NaLiHfN2 (No. 156); DFT-r2SCAN; computed direct band gap: 1.76 eV
BaCuSi (No. 198), (201) facet; r2SCAN+rVV10 (remark: on (201), with the saddle 0.10 eV below the gas); dissociative adsorption barrier of gas-phase NH3 with the functional used in this calculation: 0.00 eV
SiC (No. 26); DFT-r2SCAN; incompressibility: 223 GPa; vs experiment: SiC (β (cubic), F-43m): bulk modulus 224 GPa
NaLiMgSnSe4 (I-4); r2SCAN+rVV10; magnetic moment per atom: 0.0 μB per atom
Zr5In12Sn3 (No. 87); DFT (LDA); G: 56 GPa; E-modulus: 142 GPa
NaCa5Nb6O19 (Cmc21); DFT-r2SCAN; Wulff shape elongation: 1.02; ECS flatness: 1.83; percentage of total facet area from the dominant form in the equilibrium morphology: 47 %; ⟨γ⟩_Wulff: 0.93 J m-2; energy of formation for a particle 5 nanometres in size: -2.943 eV atom⁻¹; sphericity Ψ of the equilibrium particle shape: 0.84
C40 NbSi2, (10-12) facet; DFT-r2SCAN; E_vac − EF: 4.8 eV; vs experiment: NbSi2 (P6222): work function 4.2 eV
Ta9Nb2Pb (No. 129), spin-paired calculation; DFT-r2SCAN; volume per atom: 19 A^3/atom
Pb8Tb18MgI18 (No. 164); r2SCAN+rVV10 (remark: 4f levels left out); computed band-gap energy: 0.0 eV
ScNbN (No. 129); DFT-r2SCAN; enthalpy of formation: -1.3 eV atom⁻¹
Rh5AgSn2 (I41/amd); DFT-PBEsol; computed band-gap energy: 0.0 eV
LaThB4C2 (No. 166), (0001) facet; DFT-r2SCAN; E_vac − EF: 2.5 eV